With PET-OMAD-S (machine-learned potential), we obtain for YGaN₂ (P4̄m2, tetragonal) (-3% (001) biaxial strain) an energy difference ΔE with respect to the unstrained lattice of 12.91 meV per atom and a mean in-plane normal stress in the tension-positive convention of -4.766 GPa.
Calculations on rock-salt SrSe (Fm-3m) (+1.5% biaxial strain in the (001) plane) with optB88-vdW yield an energy difference ΔE with respect to the unstrained lattice of 4.693 meV per atom and a mean in-plane normal stress in the tension-positive convention of 1.555 GPa.